We ran r2SCAN+SOC on Al6 La2 Zn3 in P31m and found that its average DOS within approximately ±0.4 eV of the Fermi level is 0.270 states/eV per atom.
We ran MACE-MPA-0 (machine-learned potential) on Sc4CTeS in Imma and found that its B$_0$ is 47 GPa.
When Ag2 Al2 S1 Te3 in C2 is calculated with MACE-MPA-0 (machine-learned potential), the Debye temperature derived from elastic moduli is 184.1 K.
When Cu substituting for Pt in VWRhPt in Pmmm (1 in 8) is calculated with r²SCAN, the a-axis lattice constant is 3.786 Å, the b lattice parameter is 3.830 Å, the unit-cell edge length c is 3.917 Å, the average bond length at the dopant site (12 nearest neighbors) is 2.697 Å and the relative change in mean atomic volume is -0.626 %.